Simulation summary

formula, symmetry, case, theory, result
4H-ZnS, -, uniaxial [11-20] strain of +1.2%, r²SCAN, "energy relative to the unstrained cell 0.839 meV/atom; uniaxial stress, positive in tension 1.140 GPa"
BaSrCa2Sb2O, I4mm, -3.6% biaxial strain parallel to (001), GGA-PBEsol, "energy relative to the unstrained cell 26.60 meV/atom; mean in-plane stress, positive in tension -4.389 GPa"